{"compound": "PtSe4Sn", "space_group": "P-3m1, #164", "system": "P_Se (next to 3 Pt), 6.25% P substitution", "method": "optB88-vdW", "D(E) averaged from about 0.4 eV below to about 0.4 eV above EF [states/eV per atom]": 0.259}
{"compound": "KO3Pd2", "space_group": "R-3m, #166", "system": "Va_K^{×}, 24-atom simulation cell, with respect to the elemental phases", "method": "PW91", "remark": "doubtful: it includes the strain energy of another functional's geometry", "formation enthalpy [eV]": 2.49}
{"compound": "Ba2HgO4Zn", "space_group": "P4/mmm, #123", "system": "Va_O^{×} (5-fold site), 32-atom supercell, +2% in-plane biaxial strain, (001)-oriented in the ordered crystal's frame, pure-element reservoirs", "method": "PBEsol", "remark": "doubtful: it includes the strain energy of another functional's geometry", "formation enthalpy [eV]": 1.89}
{"compound": "InGaAl2Sb4", "space_group": "I-42m", "method": "PBEsol", "compression modulus [GPa]": 51}